Simulation summary

We ran r²SCAN on K2ScReO6 [Fm-3m] and found that its electronic dielectric constant is 5.07, its lowest optic-mode frequency ω_opt,min is 145 cm^-1, its highest Γ-point phonon frequency including LO–TO splitting is 894 cm^-1, its greatest of the three principal refractive indices is 2.25 and its maximum principal value of the scandium Born effective charge tensor is 6.08 e.

When barium disulfide (BaS₂) [C2/c] is calculated with r²SCAN, the electronic dielectric constant is 4.61, the frequency of the lowest Γ-point optical mode is 68 cm^-1 and the highest Γ-point phonon frequency including LO–TO splitting is 472 cm^-1.

We ran HSE06 on Ti₂BiTlO₆ [R3m] and found that its electronic dielectric constant is 5.79, its frequency of the lowest Γ-point optical mode is 28 cm^-1 and its highest Γ-point phonon frequency including LO–TO splitting is 847 cm^-1.

We ran r²SCAN+U on layered LiCoO2 [R-3m] and found that its electronic dielectric constant is 5.29, its lowest optic-mode frequency ω_opt,min is 248 cm^-1, its highest Γ-point phonon frequency including LO–TO splitting is 712 cm^-1 and its frequency ω for in-phase motion of lithium and its periodic copies is 346 cm^-1.